Calculated properties

crystal  system  theory  remark  shortest Mo–X distance (X = any atom) [Å]
ordinary-density a-SiO₂ from a bond-switching model, with one extra Mo atom  in the 0 charge state, mean over the most stable site of each cell  DFT (r2SCAN)  this method missed its lab check; the glass is a bond-switching model  1.96